{"compound": "CrNiB3", "space_group": "Cmcm", "method": "PBE", "largest spin moment on one atom [μB]": 1.180}
{"compound": "Ni2GeSi", "space_group": "Pmc21", "method": "PBE", "density [g/cm³]": 6.972, "mean distance to the nearest neighbour [Å]": 2.319, "lattice constant a [Å]": 3.415, "lattice constant b [Å]": 5.747, "lattice constant c [Å]": 5.294, "mean distance from the Ni site to its 10 nearest neighbours [Å]": 2.541}
{"compound": "InCo3BiS2", "space_group": "R-3m, No. 166", "system": "-1.5% biaxial strain parallel to (0001)", "method": "PBEsol", "volume [Å³ per atom]": 15.3}
{"compound": "Sn4S5Se3", "space_group": "P3m1, No. 156", "system": "-1.5% biaxial strain parallel to (0001)", "method": "PBE+D3(BJ)", "energy relative to the unstrained cell [meV/atom]": 5.041, "mean in-plane stress, positive in tension [GPa]": -2.205}